{"compound": "monoclinic HfO₂(1̄11) hydroxylated to 2.3 bridged and 2.3 terminal OH groups/nm²", "system": "surface Hf atom (bonded to 6 O, and to O of the adsorbate; 1.6 Å below the adsorbate-free surface's top heavy atom; one of 2 alike) beside the adsorbed product of the step O-H* + Si(OEt)4 → O-Si(OEt)3* + EtOH, adsorption density 0.76 nm⁻²", "method": "PBEsol ΔSCF on r²SCAN+rVV10 geometries", "remark": "its lab check passed, but had no case like this; the product may have lower forms; less sure for a transition metal in a compound", "Hf 4f7/2 relative binding energy (substrate line set to zero) [eV]": 0.17}